Calculated properties

| crystal | case | functional | remark | average out-of-plane polar displacement of cations relative to anions in the bulk [Å] |
|---|---|---|---|---|
| shorted capacitor of wurtzite Al0.67Sc0.33N (0001) on Pt(111) and under Nb-ended NbN(111) | 8 cation planes thick, ordered alloy with zigzag chains of the rarer cation, fcc Pt and rock-salt NbN strained to fit the film, abrupt single-domain model, polarized toward the top interface | r2SCAN+rVV10 | not checked against measurements | 0.50 |
| shorted Hf0.5Zr0.5O2 FeCAP (Pca21 phase, (001) orientation) with RuAl(110) on both sides | 8 cation planes thick, ordered alloy, CsCl-type RuAl strained to fit the film, abrupt single-domain model, polarization counted from cubic fluorite, with 1 O added for each outermost cation at its top interface, polarized away from the top interface | r2SCAN+rVV10 | not checked against measurements | 0.29 |
| a shorted capacitor of tetragonal (P4mm) PbZr0.5Ti0.5O3 (001) between Ir-ended IrAl(001) electrodes | 17 cation planes thick, ending in (Zr,Ti)O2, ordered alloy, CsCl-type IrAl strained to fit the film, abrupt single-domain model | r2SCAN+rVV10 | not checked against measurements | 0.42 |
| a shorted capacitor of polar (Pca21) HfO2 (001) between N-ended HfN(111) electrodes | 8 cation planes thick, rock-salt HfN strained to fit the film, abrupt single-domain model, polarization counted from cubic fluorite | r2SCAN+rVV10 | not checked against measurements | 0.29 |